| Crystal | Space group | System | Method | Result | experiment |
|---|---|---|---|---|---|
| CoC4N2H4Cl2 | - | 2D slab | r2SCAN | lattice constant a 3.535 Å; lattice constant b 7.013 Å; height between the outermost atoms 4.120 Å | - |
| Pd8Ga2Ge | Immm | neutral Ga-on-Pd antisite (next to 2 Ga, 2 Ge and 8 Pd), 33-atom cell | PBEsol | density of states within about 0.4 eV of the Fermi level 0.360 states/eV per atom | - |
| Ni5In3Sn2 | Cmcm | (110) surface, 7.9 Å film | r2SCAN+rVV10 | computed band gap 0.00 eV | - |
| La2Rh3Zn | P63/mmc | - | r2SCAN+SOC | density of states within about 0.4 eV of the Fermi level 0.568 states/eV per atom | - |
| zinc-blende BP | F-43m | Sb substituting for B, 1 in 27 | HSE06 | computed widest gap near the Fermi level 1.505 eV; computed gap between filled and empty levels 0.000 eV | undoped BP (F-43m): band gap 2.0 eV (298 K) |
| Ti2AlSn | P4/mmm | neutral Al on the Sn site (Al_Sn), 32-atom supercell | r2SCAN | density of states within about 0.4 eV of the Fermi level 0.689 states/eV per atom | - |
| Ca7Mg2N6 | C2/m | substitutional S impurity at the N site (S_N) (5-fold site), 1 of 12 replaced | r2SCAN | net spin moment of the cell 1 μB; largest spin moment on one atom 0.050 μB | - |
| SrCa2O3 | P-3m1 | (10-10) surface, 12.0 Å film | TPSS | electron affinity 2.08 eV | - |
| NbPd2 | I4/mmm | (110) surface, 7.1 Å film | r2SCAN+rVV10 | computed band gap 0.00 eV | - |
| CeRuSn(010) slab | C2/m | 4.8 Å thick film | HSE06 | density of states within about 0.2 eV of the Fermi level 0.438 states/eV per atom | - |
| Rb2CuAgHfTe4 | C222 | - | SCAN | computed band gap 1.66 eV | - |
| CuAgSnS2Se | P2_1 | - | PBE0 | computed band gap 1.38 eV | - |